{"compound": "Cu2WS4", "space_group": "P-42m", "system": "sheet, 1 layer", "method": "HSE06 hybrid DFT", "ionisation energy [eV]": 6.43}
{"compound": "BN", "space_group": "F-43m", "system": "(110) surface, 9.0 Å film", "method": "DFT-LDA", "E_surf [J m⁻²]": 3.48}